crystal	system	method	calculated widest gap near the Fermi level [eV]	calculated gap between filled and empty levels [eV]
BiSb3S3Te3	substitutional tin impurity at the bismuth site (Sn_Bi) in a sheet, substituted fraction x = 1/4	DFT-LDA	0.286	0.000